Within r2SCAN+U, W₁₆SnSr₇O₄₈ in Cm, #8 is found to have a density of 7.13 g/cm3 and a decomposition energy ΔE_d (compound minus competing phases) of 85 meV/atom.
Within r2SCAN meta-GGA, Rb₃C₂O₆ in Pnnm, #58 is found to have a density of 2.92 g/cm3, a decomposition energy ΔE_d (compound minus competing phases) of 44 meV/atom, a crystal binding energy relative to isolated atoms of 4.82 eV/atom and a density of states at the Fermi level of 0.86 per eV per atom.
Within r2SCAN+rVV10, Pd₂CaPH in Cmcm, #63 is found to have a density of 6.50 g/cm3, a decomposition energy ΔE_d (compound minus competing phases) of 2 meV/atom, a crystal binding energy relative to isolated atoms of 4.20 eV/atom and a density of states at the Fermi level of 0.25 per eV per atom.
Within r2SCAN meta-GGA, Ru2Be2Ga in I4/mmm is found to have a density of 8.46 g/cm3, a decomposition energy ΔE_d (compound minus competing phases) of 224 meV/atom, a crystal binding energy relative to isolated atoms of 4.83 eV/atom and a density of states at the Fermi level of 0.57 per eV per atom.